Simulation summary

formula & symmetry & method & result \\
\hline
NaAlVCl6 & P-31c & r²SCAN+U & Bader partial charge averaged over Na sites 0.90 e; Bader partial charge averaged over Al sites 2.47 e; Bader partial charge averaged over V sites 1.45 e; Bader partial charge averaged over Cl sites -0.80 e \\
tetragonal Co$_2$FeTi$_3$ & P4/mmm, no. 123 & r²SCAN & Bader partial charge averaged over Ti sites 1.30 e; Bader partial charge averaged over Fe sites -1.30 e; Bader partial charge averaged over Co sites -1.30 e \\
tetragonal MgAg$_2$SiS$_4$ & I$\bar{4}$2m, no. 121 & r²SCAN & Bader partial charge averaged over Ag sites 0.43 e; Bader partial charge averaged over Mg sites 1.68 e; Bader partial charge averaged over Si sites 2.68 e; Bader partial charge averaged over S sites -1.31 e \\
Sc5Ni2Au & I4/mcm & r²SCAN & Bader partial charge averaged over Sc sites 1.37 e; Bader partial charge averaged over Ni sites -2.07 e; Bader partial charge averaged over Au sites -2.64 e \\
hexagonal Sn$_6$Co$_6$Ti & P6/mmm, no. 191 & r²SCAN & Bader partial charge averaged over Ti sites 1.20 e; Bader partial charge averaged over Co sites -0.21 e; Bader partial charge averaged over Sn sites 0.01 e \\
CuNiSeS & R3m & r²SCAN & Bader partial charge averaged over Cu sites 0.60 e; Bader partial charge averaged over Ni sites 0.55 e; Bader partial charge averaged over Se sites -0.45 e; Bader partial charge averaged over S sites -0.70 e \\
HfNiP2 & P4/nmm & r²SCAN & Bader partial charge averaged over Hf sites 1.81 e; Bader partial charge averaged over Ni sites 0.00 e; Bader partial charge averaged over P sites -0.90 e \\
tetragonal Co$_4$Mn$_3$As & I4/mmm, no. 139 & r²SCAN & Bader partial charge averaged over Mn sites 0.54 e; Bader partial charge averaged over Co sites -0.30 e; Bader partial charge averaged over As sites -0.41 e \\
trigonal GeAs$_4$Se$_7$ & P$\bar{3}$m1, no. 164 & r²SCAN+rVV10 & Bader partial charge averaged over Ge sites 0.73 e; Bader partial charge averaged over As sites 0.61 e; Bader partial charge averaged over Se sites -0.45 e \\
monoclinic Cu$_3$Ag$_2$Cl$_8$ & C2/m, no. 12 & r²SCAN+U & Bader partial charge averaged over Ag sites 0.65 e; Bader partial charge averaged over Cu sites 1.01 e; Bader partial charge averaged over Cl sites -0.54 e \\
Ti2Ta & P6/mmm & r²SCAN & Bader partial charge averaged over Ti sites 0.65 e; Bader partial charge averaged over Ta sites -1.30 e \\
Tl3RuBr2F6 & C2/m & r²SCAN & Bader partial charge averaged over Tl sites 0.79 e; Bader partial charge averaged over Ru sites 2.48 e; Bader partial charge averaged over Br sites -0.62 e; Bader partial charge averaged over F sites -0.60 e \\
tetragonal Zr$_3$Se$_2$ & I4/mmm, no. 139 & r²SCAN+rVV10 & Bader partial charge averaged over Zr sites 0.85 e; Bader partial charge averaged over Se sites -1.27 e \\
Ca8AuSb5 & I-4 & r²SCAN+rVV10 & Bader partial charge averaged over Ca sites 1.39 e; Bader partial charge averaged over Au sites -1.17 e; Bader partial charge averaged over Sb sites -1.99 e \\
hexagonal GaMo$_2$B & P6$_3$/mmc, no. 194 & r²SCAN & Bader partial charge averaged over Mo sites 0.63 e; Bader partial charge averaged over Ga sites -0.25 e; Bader partial charge averaged over B sites -1.01 e \\
monoclinic MoS$_3$O$_9$ & Cc, no. 9 & r²SCAN+U & Bader partial charge averaged over Mo sites 2.48 e; Bader partial charge averaged over S sites 3.06 e; Bader partial charge averaged over O sites -1.30 e \\
trigonal Zn$_3$Co$_8$Hf & P3m1, no. 156 & r²SCAN & Bader partial charge averaged over Hf sites 1.58 e; Bader partial charge averaged over Co sites -0.28 e; Bader partial charge averaged over Zn sites 0.23 e \\
AcRhSbO6 & P-31c & r²SCAN & Bader partial charge averaged over Rh sites 1.64 e; Bader partial charge averaged over Ac sites 2.43 e; Bader partial charge averaged over Sb sites 3.01 e; Bader partial charge averaged over O sites -1.18 e \\
tetragonal CoFeTi$_6$ & I4/mmm, no. 139 & r²SCAN & Bader partial charge averaged over Ti sites 0.51 e; Bader partial charge averaged over Fe sites -1.52 e; Bader partial charge averaged over Co sites -1.53 e \\
orthorhombic Cr$_2$ScYB$_8$ & Pmc2$_1$, no. 26 & r²SCAN & Bader partial charge averaged over Y sites 1.74 e; Bader partial charge averaged over Sc sites 1.70 e; Bader partial charge averaged over Cr sites 0.89 e; Bader partial charge averaged over B sites -0.65 e \\
orthorhombic Ga$_3$PtSc$_4$ & Pmm2, no. 25 & r²SCAN & Bader partial charge averaged over Sc sites 1.52 e; Bader partial charge averaged over Pt sites -2.12 e; Bader partial charge averaged over Ga sites -1.32 e \\
trigonal Pd$_{12}$Ba$_2$As$_7$ & P$\bar{3}$, no. 147 & r²SCAN & Bader partial charge averaged over Ba sites 1.27 e; Bader partial charge averaged over Pd sites -0.14 e; Bader partial charge averaged over As sites -0.12 e \\
Zr$_{6}$MoAg & I4/mmm, no. 139 & r²SCAN & Bader partial charge averaged over Zr sites 0.44 e; Bader partial charge averaged over Mo sites -1.37 e; Bader partial charge averaged over Ag sites -1.28 e \\
BaNb2F11 & Ibam & r²SCAN & Bader partial charge averaged over Ba sites 1.80 e; Bader partial charge averaged over Nb sites 2.98 e; Bader partial charge averaged over F sites -0.71 e \\